a-InGaZnO4 obtained at a quenching rate of 3 K ps⁻¹, O atom (bonded to 2 In, 1 Ga and 1 Zn; 2.96 Å from the defect) at an O vacancy (charge +2; the missing O was bonded to 1 In, 1 Ga and 2 Zn; nearest metals Zn at 2.1 Å, Zn at 2.2 Å, Ga at 2.2 Å, In at 2.3 Å and Ga at 2.9 Å)
functional: DFT-r2SCAN
remark: such values missed their lab check; a learned potential made the glass
quadrupole coupling C_Q of ¹⁷O: -2.18 MHz
field-gradient asymmetry η: 0.32